Calculated properties

1. Li4Ti4Pt4AlGa3 in I4mm: r²SCAN (remark: doubtful: the cell and its end members may not have kept one structure) E_mix (ref. LiTiPtGa and LiTiPtAl, both P4/nmm) 1.155 meV per atom
2. Ruddlesden–Popper Sr3Ti2O7 in I4/mmm, Bi_Ti, substitution level 1/8: ωB97X (remark: doubtful) total spin moment per cell 0.500 Bohr magnetons, max. atomic spin moment m_s 0.127 Bohr magnetons
3. orthorhombic Ca2Zn3 in Immm, (100) slab, 6.6 Å thick: PBEsol WF 3.11 eV
4. Rh6CoPt2, thin film exposing the (100) face, ~11 Å thick, indexed on the ordered crystal's axes, outermost Rh replaced by Ru: HISS (remark: doubtful) WF 4.15 eV